harmonic transition-state theory on optB88-vdW//rev-vdW-DF2 run on Ru(CO)₅* fragmentation step giving Ru(CO)₄* + CO* on an Ru(0001) slab (remark: the same calculation in rev-vdW-DF2 missed its lab check on barriers; it probably has a faster way to split) finished: log₁₀ of the surface reaction probability per collision from the gas phase at 300 °C = 0.0
harmonic transition-state theory on r2SCAN+rVV10//rev-vdW-DF2 run on HCHO* → CH₂* + O* on Mo(110) already carrying 8.9 × 10¹⁴ Cl adatoms/cm², supercell area of 1.12 nm² (remark: the same calculation in rev-vdW-DF2 missed its lab check on clean surfaces' barriers; the layer rearranges into a higher form than its reference, and a lower one may exist; any barrier to entering the layer is left out) finished: log10(reaction probability per collision from the gas) at 300 °C, site blocking by the layer ignored = -1.6